Na at the Cu Σ3 (111)[1-10] symmetric tilt GB (fcc), 1 solute atom per 0.66 nm² by PBEsol (remark: the same calculation in r2SCAN missed its lab check) → segregation energy from a substitutional site in bulk Cu (negative if bound) (most stable site) 0.00 eV